ScAgGeS3 (Cmcm) / r2SCAN / ΔE_f: -0.97 eV/atom
Rb3Ac3ThSe8 (R-3m) / r2SCAN+rVV10 / ΔE_f: -2.06 eV/atom